Computed values

substitutional F at the O site in a-InGaZnO with In:Ga:Zn = 3:1:2, on a fourfold-coordinated O site with In neighbors at 2.10, 2.18, 2.21 and 2.27 Å in the defect-free host by r²SCAN (remark: a learned potential made the glass; not checked against measurements; one site in one model) => Fermi level, counted upwards from the conduction band minimum, at which the ion takes two electrons and parts into a neutral O vacancy and a distant ion (charge +1) 1.05 eV